First-principles data

We ran r2SCAN+rVV10 on the reaction HfCl4 → HfCl3* + Cl* at a full inhibitor layer of benzenethiol (bound by PhSH → C6H5* + S* + ½ H2; 2.0 per nm²), less one molecule per cell, on W(110) (clean surface) (1.48 nm² cell) and found that its reacting Hf-Cl distance at the transition state is 3.38 Å and its reacting Cl-W distance at the transition state is 3.34 Å.

When the reaction HfCl4 → HfCl3* + Cl* at a full inhibitor layer of pyrrole (bound by pyrrole → C4H4N* + ½ H2; 4.0 per nm²) on Cu(111) (clean surface) (1.48 nm² cell) is calculated with r2SCAN+rVV10 (remark: an unconfirmed saddle; the inhibitors move aside, over an unknown barrier), the reacting Hf-Cl distance at the transition state is 3.50 Å and the reacting Cl-Cu distance at the transition state is 2.31 Å.